crystal  symmetry  system  functional  remark  formation energy [eV]
ScIn3O6  R3  neutral In vacancy (site 1 of 3), 30-atom cell, from the pure elements  DFT (LDA)  doubtful: it includes the strain energy of another functional's geometry  9.19
CGe$_3$  No. 156  neutral Ge vacancy (site 2 of 6), 32-atom supercell, Ge-rich conditions  DFT-PBEsol  doubtful  -0.74
Ge$_2$SiSn  No. 115  neutral Sn-on-Ge antisite defect, 32-atom cell, μ$_i$ = μ$_i$(pure element)  DFT-PBEsol  -  0.25
IrNiSi$_2$  No. 25  neutral Ir vacancy, 32-atom cell, μ$_i$ = μ$_i$(pure element)  PET-OMat-S (machine-learned potential)  -  2.11
CGeTi$_2$ MAX phase  -  neutral C vacancy, 32-atom cell, μ$_i$ = μ$_i$(pure element)  DFT (r2SCAN)  doubtful  3.32
cubic yttrium(III) oxide  No. 206  neutral Li in an interstitial position, 40-atom supercell, Y-rich conditions  SevenNet-l3i5+D3(BJ) (machine-learned potential)  -  0.27
zirconium oxide  No. 12  neutral O vacancy (site 2 of 4), 36-atom supercell, O-rich conditions  DFT-PBE  doubtful: it includes the strain energy of another functional's geometry  6.24
Ge$_3$Si  No. 166  neutral Ge vacancy (site 3 of 3), 32-atom supercell, Si-rich conditions  DFT (r2SCAN)  doubtful: it includes the strain energy of another functional's geometry  2.89
magnesium metagermanate  No. 155  neutral Ge-on-Mg antisite defect, 40-atom cell, μ$_i$ = μ$_i$(pure element)  DFT (r2SCAN)  doubtful: it includes the strain energy of another functional's geometry  5.80
cesium lead tribromide  No. 140  neutral Pb vacancy, 30-atom cell, μ$_i$ = μ$_i$(pure element)  DFT-PBEsol  doubtful: it includes the strain energy of another functional's geometry  2.78
N$_5$Ti$_3$Zr$_2$  No. 12  neutral Zr vacancy, 30-atom cell, μ$_i$ = μ$_i$(pure element)  DFT-PBEsol  -  3.24
InGa2Al3N6  P3m1  neutral Al vacancy (site 3 of 3), 36-atom cell, from the pure elements  DFT-PBE  doubtful  8.55
MoNbTaW$_5$  No. 160  neutral W vacancy (next to 1 Mo, 1 Nb, 3 Ta and 9 W), 32-atom cell, μ$_i$ = μ$_i$(pure element)  DFT (r2SCAN)  -  3.75
CdNaP  No. 186  neutral Cd vacancy, 24-atom cell, μ$_i$ = μ$_i$(pure element)  MACE-MPA-0 (machine-learned potential)  -  1.75
Co$_3$Ge$_2$SiTi$_3$  No. 143  neutral Co-on-Ge antisite defect (next to 3 Co and 6 Ti), 27-atom cell, μ$_i$ = μ$_i$(pure element)  PBE+D2  doubtful: it includes the strain energy of another functional's geometry  1.83
Na$_2$NbO$_6$Sb  No. 146  neutral Sb-on-Nb antisite defect, 40-atom cell, μ$_i$ = μ$_i$(pure element)  DFT (r2SCAN)  doubtful: it includes the strain energy of another functional's geometry  4.26